At the r²SCAN level, SrYGa3 [Cmcm] shows an elastic stiffness constant C11 of 92.8 GPa, an elastic stiffness constant C12 of 28.5 GPa, an elastic stiffness constant C13 of 33.0 GPa, an elastic stiffness constant C22 of 125 GPa, an elastic stiffness constant C23 of 39.7 GPa and an elastic stiffness constant C33 of 109 GPa.
According to r²SCAN, AuMg4Pt2 [R-3m] has an elastic stiffness constant C11 of 150 GPa, an elastic stiffness constant C12 of 77.2 GPa, an elastic stiffness constant C13 of 62.5 GPa, an elastic stiffness constant C33 of 142 GPa, an elastic stiffness constant C44 of 35.6 GPa and an elastic stiffness constant C14 of -1.6 GPa.
According to r²SCAN, P4Pd4Ti3 [Pm] has an elastic stiffness constant C44 of 69.1 GPa, an elastic stiffness constant C55 of 59.9 GPa, an elastic stiffness constant C66 of 88.9 GPa, an elastic stiffness constant C15 of 0.9 GPa, an elastic stiffness constant C25 of -6.4 GPa and an elastic stiffness constant C35 of 5.6 GPa.
At the r²SCAN level, Be2La2O5 [C2/c] shows an elastic stiffness constant C44 of 75.0 GPa, an elastic stiffness constant C55 of 89.6 GPa, an elastic stiffness constant C66 of 73.2 GPa, an elastic stiffness constant C15 of -40.4 GPa, an elastic stiffness constant C25 of -16.4 GPa and an elastic stiffness constant C35 of -9.4 GPa.